TiTa₂SiC₄ (P3m1) was studied in r²SCAN, where its density of states within about 0.2 eV of the Fermi level equals 0.456 states/eV per atom, its shear modulus (Hill average) equals 69.72 GPa, its Young's modulus (Hill average) equals 187.6 GPa, its elastic constant C11 equals 319.3 GPa, its elastic constant C12 equals 129.8 GPa and its elastic constant C13 equals 164.9 GPa.
Co₂W (Fd3̄m) (no spin) was studied in GGA-PBEsol, where its density of states within about 0.2 eV of the Fermi level equals 1.653 states/eV per atom and its energy relative to the ferromagnetic start equals 0.26 meV per Co atom.
Within DFT-LDA, In₄CuAg₂ (C2/m) (at 3 GPa) is found to have a density of states within about 0.2 eV of the Fermi level of 0.360 states/eV per atom.
Ga₃Au₅ (P4/mmm) was studied in GGA-PBEsol, where its density of states within about 0.2 eV of the Fermi level equals 0.301 states/eV per atom.
Pd₃S (Cmcm) (-2% biaxial strain in the (010) plane) was studied in GGA-PBEsol, where its density of states within about 0.2 eV of the Fermi level equals 0.362 states/eV per atom, its energy relative to the unstrained cell equals 6.905 meV/atom and its mean in-plane stress, positive in tension equals -3.746 GPa.
Within r²SCAN, Al₄Hf₂Y (I4/mmm) is found to have a density of states within about 0.2 eV of the Fermi level of 0.693 states/eV per atom.
B2 VRu (Pm-3m) (at 4 GPa) was studied in SCAN, where its density of states within about 0.2 eV of the Fermi level equals 1.471 states/eV per atom and its mean Fermi velocity equals 3.398 10⁵ m/s.
Within r²SCAN, Zn₂Au₂Sr (P4/nmm) (remark: doubtful) is found to have a density of states within about 0.2 eV of the Fermi level of 0.432 states/eV per atom, a shear modulus (Hill average) of 13.99 GPa, a Young's modulus (Hill average) of 39.50 GPa, a Poisson's ratio (Hill average) of 0.412, a longitudinal speed of sound in a polycrystal of 3.122 km/s and a transverse speed of sound in a polycrystal of 1.209 km/s.
Li₃Ni₇ (C2/m) was studied in GGA-PBEsol, where its density of states within about 0.2 eV of the Fermi level equals 1.064 states/eV per atom, its spin polarisation near the Fermi level equals -43.24 % and its largest spin moment on one atom equals 0.485 μB.
Within mBEEF, B19 PtV (at 5 GPa) is found to have a density of states within about 0.2 eV of the Fermi level of 0.929 states/eV per atom and a mean Fermi velocity of 3.357 10⁵ m/s.
Pd7Cd (Fm-3m) (+1.2% biaxial strain in the (110) plane) was studied in HSE, where its density of states within about 0.2 eV of the Fermi level equals 1.088 states/eV per atom, its energy relative to the unstrained cell equals 2.736 meV/atom and its mean in-plane stress, positive in tension equals 2.285 GPa.
Within r²SCAN, Co4Al3Ge (P4/mmm) (at 10 GPa) is found to have a density of states within about 0.2 eV of the Fermi level of 0.317 states/eV per atom, a spin polarisation near the Fermi level of 58.12 % and a largest spin moment on one atom of 0.728 μB.
Within GGA-PBEsol, RuTiHf₂ (P4/mmm) (-0.75% biaxial strain in the (001) plane) is found to have a density of states within about 0.2 eV of the Fermi level of 1.270 states/eV per atom, a mean Fermi velocity of 2.966 10⁵ m/s, an energy relative to the unstrained cell of 1.621 meV/atom and a mean in-plane stress, positive in tension of -1.671 GPa.
Within r2SCAN+SOC, PtMoTi₂ (P4/mmm) is found to have a density of states within about 0.2 eV of the Fermi level of 0.688 states/eV per atom and a mean Fermi velocity of 3.301 10⁵ m/s.
AlAg₂Ca₃ (P4/mmm) was studied in HSE, where its density of states within about 0.2 eV of the Fermi level equals 0.557 states/eV per atom.
Within r²SCAN, Ni₃CoSe₄ (P4̄3m) (-0.5% biaxial strain in the (110) plane) is found to have a density of states within about 0.2 eV of the Fermi level of 0.615 states/eV per atom, a spin polarisation near the Fermi level of 49.12 %, a largest spin moment on one atom of 1.663 μB, an orbital moment of the most magnetic element of 0.064 μB, an energy relative to the unstrained cell of 0.256 meV/atom and a mean in-plane stress, positive in tension of -0.435 GPa.